First-principles data

formula  symmetry  system  functional  remark  isotropic component of the germanium-73 hyperfine tensor [MHz]  anisotropic ⁷³Ge hyperfine coupling constant b (A∥ = a + 2b) [MHz]
diamond-cubic Ge  Fd-3m  Sb on Ge's site next to a vacancy of Ge, at the measured lattice, charge 0, spin 1/2, about Cs symmetry, nucleus: Ge with 3 Ge at 2.47 to 2.57 Å, 3.64 Å from the atom with the most spin, mean of 2 alike  DD-PBE0 on HSE06 geometries  the isotropic part lacks core polarization  -15.0  -0.60
hexagonal germania  -  pair made of silicon replacing germanium and aluminum replacing germanium, charge 0, spin 1/2, about C1 symmetry, nucleus: Ge with 4 O at 1.73 to 1.75 Å, 3.72 Å from the atom with the most spin  PBEsol on HSE06 geometries  HSE06, which gave the structure, may spread the hole too far; the isotropic part lacks core polarization  0.63  -0.05